DFT results

compound	space group	functional	result
BaPt	P63/mmc	r2SCAN	phonon-limited electrical resistivity at 300 K in the lowest-resistivity direction 25.85 μΩ cm; electrical resistivity anisotropy ratio (max/min) 1.21; phonon-limited resistivity at 77 K from the Ziman formula (r2SCAN) 6.61 μΩ cm; temperature coefficient of resistivity (TCR) due to electron-phonon scattering at 300 K, calculated with r2SCAN 0.339 % per K; Drude mean free time of electrons at 300 K from the r2SCAN functional 30.6 fs; ħω_p (r²SCAN) 2.34 eV
AcSi3	No. 194	r2SCAN	phonon-limited electrical resistivity at 300 K in the lowest-resistivity direction 11.56 μΩ cm; electrical resistivity anisotropy ratio (max/min) 4.42; phonon-limited resistivity at 77 K from the Ziman formula (r2SCAN) 3.42 μΩ cm; temperature coefficient of resistivity (TCR) due to electron-phonon scattering at 300 K, calculated with r2SCAN 0.372 % per K; Drude mean free time of electrons at 300 K from the r2SCAN functional 5.7 fs; ħω_p (r²SCAN) 6.01 eV
Hf2SnB2	P63/mmc	r2SCAN	phonon-limited electrical resistivity at 300 K in the lowest-resistivity direction 7.18 μΩ cm; electrical resistivity anisotropy ratio (max/min) 1.68; phonon-limited resistivity at 77 K from the Ziman formula (r2SCAN) 1.19 μΩ cm; temperature coefficient of resistivity (TCR) due to electron-phonon scattering at 300 K, calculated with r2SCAN 0.397 % per K; Drude mean free time of electrons at 300 K from the r2SCAN functional 21.4 fs; ħω_p (r²SCAN) 5.25 eV
LiMgPd2	No. 225	PBEsol	phonon-limited electrical resistivity at 300 K in the lowest-resistivity direction 3.09 μΩ cm; electrical resistivity anisotropy ratio (max/min) 1.00; electron-phonon resistivity at 77 K in the Ziman approximation 0.53 μΩ cm; phonon-limited TCR at 300 K 0.37 % per K; Drude relaxation time at 300 K 37.6 fs; plasma frequency (PBEsol) 6.48 eV
ScCo2Si2	No. 139	PBEsol	phonon-limited electrical resistivity at 300 K in the lowest-resistivity direction 10.57 μΩ cm; electrical resistivity anisotropy ratio (max/min) 2.14; electron-phonon resistivity at 77 K in the Ziman approximation 1.69 μΩ cm; phonon-limited TCR at 300 K 0.40 % per K; Drude relaxation time at 300 K 18.8 fs; plasma frequency (PBEsol) 3.98 eV
Pt2BeZn	No. 123	PBEsol	phonon-limited electrical resistivity at 300 K in the lowest-resistivity direction 3.17 μΩ cm; electrical resistivity anisotropy ratio (max/min) 1.35; electron-phonon resistivity at 77 K in the Ziman approximation 0.64 μΩ cm; phonon-limited TCR at 300 K 0.38 % per K; Drude relaxation time at 300 K 22.2 fs; plasma frequency (PBEsol) 7.58 eV
Co2NiBe5	No. 123	PBEsol	phonon-limited electrical resistivity at 300 K in the lowest-resistivity direction 8.72 μΩ cm; electrical resistivity anisotropy ratio (max/min) 2.10; electron-phonon resistivity at 77 K in the Ziman approximation 0.97 μΩ cm; phonon-limited TCR at 300 K 0.44 % per K; Drude relaxation time at 300 K 17.1 fs; plasma frequency (PBEsol) 5.20 eV
AlB2-type NbB2	-	PBEsol	phonon-limited electrical resistivity at 300 K in the lowest-resistivity direction 8.37 μΩ cm; electrical resistivity anisotropy ratio (max/min) 1.03; electron-phonon resistivity at 77 K in the Ziman approximation 0.71 μΩ cm; phonon-limited TCR at 300 K 0.45 % per K; Drude relaxation time at 300 K 7.9 fs; plasma frequency (PBEsol) 8.52 eV
CsThAu4	No. 191	PBEsol	phonon-limited electrical resistivity at 300 K in the lowest-resistivity direction 12.98 μΩ cm; electrical resistivity anisotropy ratio (max/min) 34.43; electron-phonon resistivity at 77 K in the Ziman approximation 4.39 μΩ cm; phonon-limited TCR at 300 K 0.34 % per K; Drude relaxation time at 300 K 13.4 fs; plasma frequency (PBEsol) 4.36 eV
rock-salt YS	Fm-3m	PBEsol	phonon-limited electrical resistivity at 300 K in the lowest-resistivity direction 18.86 μΩ cm; electrical resistivity anisotropy ratio (max/min) 1.00; line resistivity at 8 nm linewidth and 300 K (square cross-section) 27.4 μΩ cm
Zr3OsGa5	No. 189	PBEsol	phonon-limited electrical resistivity at 300 K in the lowest-resistivity direction 43.30 μΩ cm; electrical resistivity anisotropy ratio (max/min) 1.19; electron-phonon resistivity at 77 K in the Ziman approximation 8.06 μΩ cm; phonon-limited TCR at 300 K 0.358 % per K; Drude relaxation time at 300 K 12.9 fs; plasma frequency (PBEsol) 2.79 eV
Fe3AuN	No. 221	PBEsol	phonon-limited electrical resistivity at 300 K in the lowest-resistivity direction 32.95 μΩ cm; average transport spin polarization P (phonon scattering only) 52 %; magnitude of the mean phonon-limited current spin polarization 52 %; maximum current spin polarization in any direction (electron–phonon scattering only) 52 %
Pd3Tl2Se2	No. 166	r2SCAN	phonon-limited electrical resistivity at 300 K in the lowest-resistivity direction 77.82 μΩ cm; electrical resistivity anisotropy ratio (max/min) 1.06; phonon-limited resistivity at 77 K from the Ziman formula (r2SCAN) 17.41 μΩ cm; temperature coefficient of resistivity (TCR) due to electron-phonon scattering at 300 K, calculated with r2SCAN 0.343 % per K; Drude mean free time of electrons at 300 K from the r2SCAN functional 6.8 fs; ħω_p (r²SCAN) 3.01 eV
Th2BeAlSi2	Imm2	PBEsol	phonon-limited electrical resistivity at 300 K in the lowest-resistivity direction 16.19 μΩ cm; electrical resistivity anisotropy ratio (max/min) 1.50; electron-phonon resistivity at 77 K in the Ziman approximation 2.45 μΩ cm; phonon-limited TCR at 300 K 0.39 % per K; Drude relaxation time at 300 K 17.8 fs; plasma frequency (PBEsol) 3.84 eV
Hf2CN	R-3m	PBEsol	phonon-limited electrical resistivity at 300 K in the lowest-resistivity direction 10.00 μΩ cm; electrical resistivity anisotropy ratio (max/min) 1.04; electron-phonon resistivity at 77 K in the Ziman approximation 0.97 μΩ cm; phonon-limited TCR at 300 K 0.46 % per K; Drude relaxation time at 300 K 10.2 fs; plasma frequency (PBEsol) 6.87 eV
BiThTe	P4/nmm	r2SCAN	phonon-limited electrical resistivity at 300 K in the lowest-resistivity direction 15.91 μΩ cm
Mg3Au2Bi	No. 123	r2SCAN	phonon-limited electrical resistivity at 300 K in the lowest-resistivity direction 11.14 μΩ cm; electrical resistivity anisotropy ratio (max/min) 1.89; phonon-limited resistivity at 77 K from the Ziman formula (r2SCAN) 3.04 μΩ cm; temperature coefficient of resistivity (TCR) due to electron-phonon scattering at 300 K, calculated with r2SCAN 0.34 % per K; Drude mean free time of electrons at 300 K from the r2SCAN functional 6.2 fs; ħω_p (r²SCAN) 7.76 eV
BaIr2In6Ga3	P6/mmm	PBEsol	phonon-limited electrical resistivity at 300 K in the lowest-resistivity direction 23.27 μΩ cm; electrical resistivity anisotropy ratio (max/min) 1.27; electron-phonon resistivity at 77 K in the Ziman approximation 5.48 μΩ cm; phonon-limited TCR at 300 K 0.347 % per K; Drude relaxation time at 300 K 19.0 fs; plasma frequency (PBEsol) 3.08 eV
NiCuSn2	No. 194	PBEsol	phonon-limited electrical resistivity at 300 K in the lowest-resistivity direction 6.83 μΩ cm; electrical resistivity anisotropy ratio (max/min) 2.01; electron-phonon resistivity at 77 K in the Ziman approximation 1.39 μΩ cm; phonon-limited TCR at 300 K 0.36 % per K; Drude relaxation time at 300 K 19.1 fs; plasma frequency (PBEsol) 5.59 eV
YSn2	No. 63	PBEsol	phonon-limited electrical resistivity at 300 K in the lowest-resistivity direction 14.39 μΩ cm; electrical resistivity anisotropy ratio (max/min) 1.69; electron-phonon resistivity at 77 K in the Ziman approximation 3.66 μΩ cm; phonon-limited TCR at 300 K 0.35 % per K; Drude relaxation time at 300 K 10.0 fs; plasma frequency (PBEsol) 5.06 eV
Nb2SnB	No. 194	r2SCAN	phonon-limited electrical resistivity at 300 K in the lowest-resistivity direction 19.27 μΩ cm; electrical resistivity anisotropy ratio (max/min) 1.49; phonon-limited resistivity at 77 K from the Ziman formula (r2SCAN) 2.86 μΩ cm; temperature coefficient of resistivity (TCR) due to electron-phonon scattering at 300 K, calculated with r2SCAN 0.392 % per K; Drude mean free time of electrons at 300 K from the r2SCAN functional 10.2 fs; ħω_p (r²SCAN) 4.70 eV
NaZr2CO2	No. 164	r2SCAN	phonon-limited electrical resistivity at 300 K in the lowest-resistivity direction 20.36 μΩ cm; electrical resistivity anisotropy ratio (max/min) 78.61; phonon-limited resistivity at 77 K from the Ziman formula (r2SCAN) 2.27 μΩ cm; temperature coefficient of resistivity (TCR) due to electron-phonon scattering at 300 K, calculated with r2SCAN 0.44 % per K; Drude mean free time of electrons at 300 K from the r2SCAN functional 8.6 fs; ħω_p (r²SCAN) 4.33 eV
Y2Ni2Sn	No. 71	PBEsol	phonon-limited electrical resistivity at 300 K in the lowest-resistivity direction 27.75 μΩ cm; electrical resistivity anisotropy ratio (max/min) 1.78; electron-phonon resistivity at 77 K in the Ziman approximation 6.27 μΩ cm; phonon-limited TCR at 300 K 0.352 % per K; Drude relaxation time at 300 K 10.6 fs; plasma frequency (PBEsol) 3.66 eV
YH	P-3m1	PBEsol	phonon-limited electrical resistivity at 300 K in the lowest-resistivity direction 19.77 μΩ cm; electrical resistivity anisotropy ratio (max/min) 3.85; electron-phonon resistivity at 77 K in the Ziman approximation 4.72 μΩ cm; phonon-limited TCR at 300 K 0.38 % per K; Drude relaxation time at 300 K 19.5 fs; plasma frequency (PBEsol) 3.09 eV